DFT results

According to r2SCAN+rVV10, Li2BaSiSe4 (I-42m) (for T = 300 K) has a lattice thermal conductivity along the a axis of 3.1 W/m-K, a κL along b of 3.1 W/m-K and a κL along c of 2.7 W/m-K.
According to r2SCAN+rVV10, AgBiO2 (P21/m) (at 300 K) has a lattice thermal conductivity of 4.7 W/m-K, a lattice contribution to thermal conductivity in the isotopically pure limit of 4.7 W/m-K, a phonon thermal conductivity κph in grains of size 100 nm of 3.2 W/m-K, a phononic thermal diffusivity of 2.3 mm²/s, a constant-volume volumetric heat capacity ρc_v of 2.05 MJ/(m³ K) and a heat-capacity-weighted anharmonic phonon linewidth as a percentage of frequency of 3.3.
According to r2SCAN+rVV10, Al2Si4O10(O2) (P-1) (for T = 300 K) has a lattice thermal conductivity of 20 W/m-K, a lattice contribution to thermal conductivity in the isotopically pure limit of 20 W/m-K, a phonon thermal conductivity κph in grains of size 100 nm of 13 W/m-K, a phononic thermal diffusivity of 9.4 mm²/s, a constant-volume volumetric heat capacity ρc_v of 2.09 MJ/(m³ K) and a heat-capacity-weighted anharmonic phonon linewidth as a percentage of frequency of 0.99.
At the DFT (r2SCAN) level, Cd2OSe (I-42d) (at 300 K) shows a lattice thermal conductivity along the a axis of 3.3 W/m-K, a κL along b of 3.3 W/m-K and a κL along c of 3.1 W/m-K.